Computed values

| crystal | case | theory | remark | log10 of the uptake rate ratio of W(110) to SiO$_{2}$ at 150 °C | log10 of the uptake rate ratio of W(110) to SiO$_{2}$ at 250 °C | log10 of the uptake rate ratio of W(110) to SiO$_{2}$ at 350 °C |
|---|---|---|---|---|---|---|
| bare W(110) versus amorphous SiO2 with 4.1 OH per nm² | initial uptake of (diisopropylamino)silane after the inhibitor aniline (100 Pa; a full layer wherever it stays), precursor at 10 Pa | transition-state theory on r²SCAN+rVV10 (no better than guessing on published processes) | this method missed its lab check on sticking probabilities; first steps on ideal surfaces, not a film's selectivity; one patch of a glass that a learned potential made; the reference surface relaxed to a lower form; the slab has a lower form; this approach missed its lab check on selectivity; uptake on W(110) may be too high | 0.0 | 0.4 | 1.2 |